First-principles data

DFT (PBEsol) predicts that Co2Pt3Ni3 (Cm) has a density of states N(E) averaged over approximately E_F ± 0.2 eV of 1.111 states/eV per atom, a spin polarisation in the vicinity of the Fermi level of -61.41 % and a largest local magnetic moment (spin contribution) of 1.885 μB.
DFT (PBEsol) predicts that In2BiS (P4/mmm) has a density of states N(E) averaged over approximately E_F ± 0.2 eV of 0.355 states/eV per atom, an avg. Fermi velocity v_F of 9.238 10⁵ m/s, an isotropic shear modulus μ (Hill approximation) of 24.64 GPa, a Young's modulus (Voigt–Reuss–Hill average) of 64.51 GPa, an elastic modulus C11 of 85.43 GPa and an elastic modulus C12 of 56.29 GPa.
N12-SX gives tetragonal Ge1 Sb3 Zr2 (P-4m2) a density of states N(E) averaged over approximately E_F ± 0.2 eV of 0.228 states/eV per atom.
WC predicts that NaRuS2 (P-3m1) has a density of states N(E) averaged over approximately E_F ± 0.2 eV of 1.074 states/eV per atom and an avg. Fermi velocity v_F of 1.929 10⁵ m/s.
HSE06 hybrid DFT predicts that orthorhombic Al4 Au2 Pd1 Pt1 Sr2 (Amm2) has a density of states N(E) averaged over approximately E_F ± 0.2 eV of 0.436 states/eV per atom.
DFT (PBEsol) predicts that monoclinic Co3 Cu7 (Cm) has a density of states N(E) averaged over approximately E_F ± 0.2 eV of 0.714 states/eV per atom, a spin polarisation in the vicinity of the Fermi level of -51.98 % and a largest local magnetic moment (spin contribution) of 1.570 μB.
AM05+SOC gives hexagonal Mo1 P2 Re1 (P63/mmc) a density of states N(E) averaged over approximately E_F ± 0.2 eV of 0.404 states/eV per atom.
DFT (PBEsol) gives rhombohedral ordered Mo1.5W1.5Si (R32) (+2% equibiaxial strain in (0001), other strain components zero) a density of states N(E) averaged over approximately E_F ± 0.2 eV of 0.478 states/eV per atom, an elastic strain energy of 22.12 meV atom⁻¹ and a mean in-plane normal stress in the tension-positive convention of 11.64 GPa.
DFT (PBEsol) gives orthorhombic V1 W1 Zr1 (Imma) (under uniaxial strain of +1.2% in the [001] direction) a density of states N(E) averaged over approximately E_F ± 0.2 eV of 1.166 states/eV per atom, an elastic strain energy of 0.915 meV atom⁻¹ and an applied uniaxial stress (σ > 0 for tension) of 1.534 GPa.
r2SCAN meta-GGA predicts that monoclinic Ba2 Ca1 Nb1 S6 (C2/m) has a density of states N(E) averaged over approximately E_F ± 0.2 eV of 0.784 states/eV per atom.
HSEsol gives EuCa6 (R-3) a density of states N(E) averaged over approximately E_F ± 0.2 eV of 1.011 states/eV per atom, a spin polarisation in the vicinity of the Fermi level of 18.36 % and a largest local magnetic moment (spin contribution) of 7.322 μB.
r2SCAN+D4 gives rhombohedral Ag2 S3 (R-3m) (at 5 GPa) a density of states N(E) averaged over approximately E_F ± 0.2 eV of 0.406 states/eV per atom.
vdW-DF-cx gives tetragonal dimanganese boride (Mn2B) (I4/mcm) a density of states N(E) averaged over approximately E_F ± 0.2 eV of 0.819 states/eV per atom.
SCAN gives cubic Al1 Fe2 Re1 (F-43m) (remark: doubtful) a density of states N(E) averaged over approximately E_F ± 0.2 eV of 0.991 states/eV per atom, an avg. Fermi velocity v_F of 2.463 10⁵ m/s, a spin polarisation in the vicinity of the Fermi level of 21.03 % and a largest local magnetic moment (spin contribution) of 2.283 μB.
PBEsol+SOC gives hexagonal diiron silicide (Fe2Si) (P-62m) (at 6 GPa) a density of states N(E) averaged over approximately E_F ± 0.2 eV of 0.875 states/eV per atom, a largest local magnetic moment (spin contribution) of 1.831 μB and a maximum magnitude of the site-projected orbital moment of 0.055 μB.
r2SCAN meta-GGA gives Sc4Ag2MgAl (R-3m) (+2.25% uniaxial strain along [11-20]) a density of states N(E) averaged over approximately E_F ± 0.2 eV of 0.832 states/eV per atom, an elastic strain energy of 2.857 meV atom⁻¹ and an applied uniaxial stress (σ > 0 for tension) of 2.010 GPa.